DFT results

antifluorite Rb₂S, +1.5% [001] uniaxial strain
functional: PW91
effective mass of electrons: 0.34 mₑ

trigonal Li₅NaSb₂ in No. 156
functional: revPBE
effective mass of electrons: 0.32 mₑ

zinc-blende GaP in F-43m, at 4 GPa
functional: WC
effective mass of electrons: 0.31 mₑ
experiment: GaP (F-43m): electron mass 0.25 m_e (n-type, cyclotron mass, B along [100], pulsed-field cyclotron resonance)

rhombohedral ZnCS₃ in No. 167
functional: PBEsol
effective mass of electrons: 0.38 mₑ

marcasite-type OsP₂
functional: LDA
effective mass of electrons: 0.74 mₑ

trigonal AlYN₂ in No. 156
functional: PBEsol
effective mass of electrons: 0.25 mₑ

fluorite CaF₂, ε_biax = -1% in the (001) plane
functional: PBEsol
effective mass of electrons: 0.55 mₑ

β-cristobalite SiO₂ in No. 122
functional: r2SCAN
effective mass of electrons: 0.54 mₑ
experiment: SiO2 (amorphous): electron mass 0.5 m_e (film, tunnelling effective mass, thermally grown thin oxide, Fowler-Nordheim tunnelling)

HfPdPb in F-43m
functional: PBEsol
remark: doubtful: the gap is so narrow that the bands may be inverted
effective mass of electrons: 0.48 mₑ

anti-CdCl2-type Cs2O in R-3m, at 1.5 GPa
functional: PBEsol
effective mass of electrons: 0.33 mₑ

BN in F-43m, -1% biaxial strain in the (111) plane
functional: GLLB-SC
effective mass of electrons: 0.39 mₑ

CdZnTe2 in R3m
functional: PBEsol
effective mass of electrons: 0.07 mₑ